Crystal & Symmetry & Case & Method & Remark & Result \\
\hline
amorphous In-Ga-Zn-O (In:Ga:Zn = 1:3:6) & - & O atom (bonded to 4 Zn; 2.64 Å from the defect) at interstitial H (charge -1; as H on metal; nearest metals Zn at 1.7 Å, Ga at 1.7 Å, Zn at 2.5 Å, Zn at 2.9 Å and Zn at 3.1 Å) & r²SCAN & not checked against measurements; a learned potential made the glass; usually not the lowest form at this charge; without the cell's charged background, about 0.2 eV higher per unit of positive charge; with the core hole its sign may differ & initial-state O 1s core-level binding energy shift relative to the O average in the defect-free film -0.35 eV; initial-state contribution to the O 1s binding energy shift, referenced to the same atom with no defect present -0.42 eV \\
outward migration of atomic oxygen at the silicon-terminated (011) surface of PtSi & - & a, b, c labelled so that b < a < c, 1.3 O atoms per square nanometre, from the lowest-energy site no deeper than 2.37 Å to the lowest-energy site on the surface & rev-vdW-DF2 & not checked against measurements; metastable, as a structure with a displaced host atom lies lower; the saddle leads to a state with a displaced host atom & ZPE-uncorrected overall barrier 1.14 eV; ΔZPE‡ -0.02 eV; pre-exponential factor at 300 °C 6.4e+12 s⁻¹ \\
RuSi & Pm-3m & Zn on Si's site, rich limits set by the pure elements or spontaneous vacancies, ignoring other compounds & PBEsol on r²SCAN geometries & not checked against measurements; may not be converged with the cell's size & dissolution energy of Zn from bulk Zn (Ru-rich) -0.46 eV; dissolution energy of Zn from bulk Zn (Si-rich) 0.46 eV \\
interstitial O in the subsurface region of the Si-terminated h-MoSi₂(101̄1) surface & - & O: 1.4 at./nm², strongest-binding site ≤ 2.15 Å deep & BEEF-vdW on rescaled rev-vdW-DF2 geometries & the same calculation in rev-vdW-DF2 missed its lab check on pure metals; a host atom moved far off its site & absorption energy E_abs (O from gaseous H₂O minus H₂, negative values exothermic) 1.56 eV; energy relative to adsorbed O 2.57 eV \\
Ru at the coincidence interface of Rh(111) with N-terminated WC-type TaN(0001) & - & one solute atom per 1.00 nm², matched at 16:13 surface cells, rotated by 13.9°, TaN strained by 1.5% and 1.5% & r²SCAN & not checked against measurements; an idealized interface, with no sites tried inside the TaN; the host has moments that may be an artifact; the fracture surfaces are metastable & solute free-surface segregation energy, Rh fracture surface vs bulk Rh substitutional site (negative if favourable) -0.10 eV \\
AlClI₂(ads) → AlI₂(ads) + Cl(ads) on Al/Cu-terminated η2-CuAl(001) in the b < c < a axis setting & - & - & harmonic transition-state theory on optB88-vdW//rev-vdW-DF2 & the same calculation in rev-vdW-DF2 missed its lab check on barriers & log10(kf/s⁻¹) at 200 °C 9.8; log10(kf/s⁻¹) at 300 °C 10.3; log10(kf/s⁻¹) at 400 °C 10.7; log10 of the reverse rate constant in s⁻¹ at 300 °C, per site at unit coverages 10.6; log10 of the reaction probability per gas-surface collision at 300 °C 0.0 \\
hydroxylated rutile SnO2(110), with 4.7 terminal OH and 4.7 bridging OH per nm² & - & reaction O-GaCl2* + H2O → O-GaCl(OH)* + HCl (co-reactant's ligand exchange; following O-H* + GaCl3 → O-GaCl2* + HCl; the grafted Ga is bonded to one O and one OH of the surface), 1.29 nm² cell & r²SCAN+rVV10 & this method missed its lab check on barriers; sensitive to the slab's thickness & energy barrier measured from the adsorbed state 0.94 eV; energy of the transition state above the separated reactants 0.14 eV; energy barrier of the reverse surface reaction, from adsorbed products 0.04 eV; overall kinetic barrier for reaction and desorption (largest cumulative climb between any state and a later one) 1.19 eV \\
AlCpI2 adsorbed on Al-terminated NiAl(100) & - & - & r²SCAN+rVV10//rev-vdW-DF2 & the same calculation in rev-vdW-DF2 missed its lab check; an adsorbate's ring lies on the surface, and has nearly left its metal & binding energy to the surface (negative if bound) -3.48 eV; E_f (vs. Al(s), CH₄(g), HI(g), H₂(g)) 0.96 eV \\
H-terminated Si₀.₅Ge₀.₅(100)-(2×1) (one H per dimer atom) after addition of 3.3 HF per nm² & - & recoil ejection of F from the surface, topmost F, bonded to 1 surface Si atom, initial velocity along the outward normal, 1.22 nm² supercell, T = 0 K & r²SCAN & not checked against measurements & energy cost of removing a neutral fluorine atom with all atomic positions fixed 6.70 eV \\
tetragonal SrTiO₃ & - & Co-for-Ti substitution (Co_Ti), Q = +1, S = 1, ~C1 & HSE06 & a lower, rearranged state exists; some of the distortion may be the host's own & total net spin on cobalt atoms 1.79 electrons; total net spin on oxygen atoms 0.20 electrons; total net spin on strontium atoms 0.02 electrons; total net spin on titanium atoms 0.00 electrons \\
Al in place of Hf at the 180° domain wall on (010) in polar orthorhombic (Pca21) HfO2 & - & with the tetragonal pattern kept and the polar layers in register, at -1% biaxial strain across the polar axis, charge -1, defect at (0, 0, 0) of the non-polar parent's cell, one defect per 53 Å² of wall, wall moving with oxygen staying in its cation tetrahedron & HSE06 on r²SCAN+rVV10 geometries & not checked against measurements & clean-wall barrier for an equal wall area 0.193 eV \\
amorphous In-Zn mixed oxide with a molar In-to-Zn ratio of 1:1 & - & H atom (neighbours In at 1.82 Å (which has 5 O), In at 2.08 Å (5 O), In at 2.25 Å (5 O); nearest O at 2.29 and 2.46 Å) at an O vacancy with one H 3.4 Å away (charge -1; as H on metal; the missing O was bonded to 3 In and 1 Zn; the metals nearest to the vacant site are Zn at 1.6 Å, In at 1.9 Å, In at 1.9 Å, In at 2.8 Å and In at 3.4 Å) & LAK on r²SCAN geometries & such values missed their lab check, which had only other elements; a learned potential made the glass; it may ionize in a larger cell; metals trap two of the electrons, and in HSE06 such forms are almost never as stable as charge +1 & ²H quadrupole coupling C_Q (eQV_zz/h) 0.047 MHz; electric field gradient asymmetry parameter 0.70 \\
HfZrO4 & Pc & Al on Hf's site next to W on Hf's site, polar orthorhombic phase, Hf and Zr in alternate (001) planes, charge -1, spin 1, about C1 symmetry & HSE06 & - & total net spin on aluminum atoms 0.00 electrons; total net spin on hafnium atoms 0.02 electrons; total net spin on oxygen atoms 0.41 electrons; total net spin on tungsten atoms 1.51 electrons; total net spin on zirconium atoms 0.06 electrons \\
vacuum-separated Hf₀.₅Zr₀.₅O₂ (001) slab containing 6 cation layers and constructed from the monoclinic structure (space group P21/c) & - & Hf and Zr in alternate planes, 2×1 cell, bare, doped with 1 Y for Hf and 1 interstitial H per 53 Å² cell, dopants in the outermost cation layer at the face with the lower vacuum level before doping & one-shot HSE06 on r²SCAN+rVV10 orbitals and geometries & not checked against measurements & Y incorporation energy (sources: bixbyite Y₂O₃ and H₂O, sink: monoclinic HfO₂) -1.560 eV per Y \\
Pt(111)/w-AlN(0001)/Pt(111) capacitor in short circuit & - & 8 cation planes thick, fcc Pt strained to fit the film, abrupt single-domain model, with 1/3 N removed and 1/3 O added for each outermost cation at its top interface, polarized toward the top interface, at the interface that the polarization points toward & r²SCAN+rVV10 & not checked against measurements; an electrode reconstructed & density of atomic contacts across the interface between film-side Al and electrode-side Pt 28.0 per nm²; shortest Al(film)–Pt(electrode) distance 2.40 angstrom; ⟨d⟩ of Al(film)–Pt(electrode) contacts 2.62 angstrom \\
bare Rh(111) surface & - & Cl atom (bonded to 3 Rh of the surface) of the adsorbed product of the step MoOCl4 → MoOCl3* + Cl*, adsorption density 1.01 nm⁻² & r²SCAN+rVV10 & the product may have lower forms & shortest Cl(adsorbate)–Rh(surface) bond length 2.43 angstrom; Cl-Rh bond length to surface (max) 2.45 angstrom; height z (z = 0 at the top heavy atom of the adsorbate-free surface) 1.9 angstrom \\
the reaction Ru(EtCp)(dmpd)* → Ru(CH3C(CH2)CHC(CH2)CH2)(EtCp)* + H* on Ru(10-15) precovered with 1.2 dmpd per nm² & - & 1.69 nm² cell, dmpd: 2,4-dimethylpentadienyl & harmonic transition-state theory on RPBE//rev-vdW-DF2 & may be too fast, as any rise to the separated fragments isn't counted; the reactant is unbound in this method, so this means little & log10(kf/s⁻¹) at 200 °C 4.3; log10(kf/s⁻¹) at 300 °C 5.8; log10(kf/s⁻¹) at 400 °C 6.8 \\
amorphous In-Ga-Zn-O (In:Ga:Zn = 2:3:1) & - & Ga atom (bonded to 4 O; 3.84 Å from the defect) at an O vacancy holding one H (charge -1; as H on metal; the missing O was bonded to 1 In and 2 Ga; nearest metals In at 1.8 Å, Ga at 1.8 Å, Ga at 2.4 Å, Zn at 2.8 Å and In at 2.9 Å) & r²SCAN & not checked against measurements; a learned potential made the glass; metals trap two of the electrons, and in HSE06 such forms are almost never as stable as charge +1; without the cell's charged background, about 0.2 eV higher per unit of positive charge; with the core hole its sign may differ & initial-state Ga 1s core-level binding energy shift relative to the Ga average in the defect-free film 0.06 eV; initial-state contribution to the Ga 1s binding energy shift, referenced to the same atom with no defect present -0.04 eV \\
SiH₃SiH₂ adsorbate on the Co/Si-terminated CoSi(100) slab with a pre-existing Si adlayer of 13.7 atoms nm⁻² & - & A = 1.17 nm² & optB88-vdW//rev-vdW-DF2 & the same calculation in rev-vdW-DF2 missed its lab check on clean surfaces & ΔE_form (ref. SiH₄(g) and H₂(g)) -0.92 eV; ΔE_ads relative to the clean surface (positive = weaker adsorption) 1.20 eV \\
pristine (010) facet of β-phase Ga₂O₃ & - & Si atom (bonded to 2 N and 2 C) of intact adsorbed SiMe2(NMe2)2, adsorption density 0.73 nm⁻² & PBEsol ΔSCF on r²SCAN+rVV10 geometries & its lab check passed, but had no case like this; the surface is metastable, as it has a lower form; at best metastable, as a reacted form is lower & Si 2p3/2 binding energy (referenced to the vacuum level of the adsorbate-free surface, calibrated to one measured line) 107.97 eV \\
amorphous SiO2 with 1.4 free OH per nm² & - & etch step (*O)3Si(OH) + HF(g) + NH3(g) → (*O)2SiF(OH) + *OH + NH3(g) (HF breaking the Si-O back bond, with NH3 as the proton's relay), at the Si that starts bonded to O at 1.62, O at 1.64, O at 1.64 and O at 1.66 Å, whose 1.66 Å bond breaks, 1.45 nm² cell & transition-state theory on RPBE//r²SCAN+rVV10 & r2SCAN+rVV10 missed its lab check on barriers; a higher saddle may lie on the way; one patch of a glass that a learned potential made; one site of one small amorphous model; the barrier may be largely the molecule's release from another site; the saddle may be that of another motion; the surface is metastable, as it has a lower form & log10 of the rate constant in s⁻¹ for passage from the adsorbed state through the TS at 25 °C -8.8; log10 of the rate constant in s⁻¹ for passage from the adsorbed state through the TS at 250 °C 0.7; log10 of the rate constant in s⁻¹ for passage from the adsorbed state through the TS at 600 °C 5.7 \\
europium-doped HfO₂ in the polar Pca2_1 phase, Eu on 18.8% of cation sites with compensating V_O on 4.69% of O sites & - & zero stress, one Hf₂₆Eu₆O₆₁ special quasirandom structure (SQS) & r²SCAN & not checked against measurements; the polar phase is strongly distorted; a more distorted form of the stress-free polar phase is lower & K_VRH 183 GPa; arithmetic mean of the Voigt and Reuss shear moduli 72 GPa \\
the aqueous equilibrium [Mn(H2O)6]³⁺ + SO4²⁻ ⇌ [Mn(SO4)(H2O)5]⁺ + H2O & - & ligand, in any protonation state: sulfate & r²SCAN-D4/SMD//B3LYP-D4 with no outer waters & the same calculation in ωB97M-V/SMD missed its lab check; the method's mean absolute error on like measurements is 10.1 log units & log10 of the stability constant at 25 °C 26.1 \\
hydroxylated (1̄11) surface of monoclinic HfO₂ with 2.3 terminal OH/nm² and 2.3 bridging OH/nm² & - & band of the Hf-O stretch of O bonded to Hf and Si (mixed with the antisymmetric Hf-O stretch of O bonded to three Hf and Si; Si-O stretch of O bonded to three Hf and Si; one mode per cell) at the reacting site after the step O-H* + Si(nPr)Cl3 → O-Si(nPr)Cl2* + HCl, simulation cell of 1.3 nm² & r²SCAN+rVV10 & not checked against measurements; the product may have lower forms & IR band intensity per simulation cell (electric field along the surface normal) 11 km/mol \\